First-principles data

Task: estimate the LDA result for the (100) Co₂CaP₂ surface [I4/mmm, #139] (film 3.8 angstroms in thickness) (remark: doubtful: it includes the strain energy of another functional's geometry).
Answer: surface energy σ 1.75 J/m2

Task: estimate the PBE result for the (100) surface of CdZn4Se5 [I-4m2] (6.1 Å film) (remark: doubtful: it includes the strain energy of another functional's geometry).
Answer: surface energy σ 0.39 J/m2

Task: estimate the PBEsol+D3(BJ) result for the (100) surface of beta-tin-type InSb [I-4m2] (11.6 Å film) (remark: doubtful: it includes the strain energy of another functional's geometry).
Answer: surface energy σ 0.73 J/m2

Task: estimate the MACE-MPA-0 (machine-learned potential) result for the (010) Al₄TaTi surface [Amm2, #38] (film 7.9 angstroms in thickness).
Answer: surface energy σ 1.78 J/m2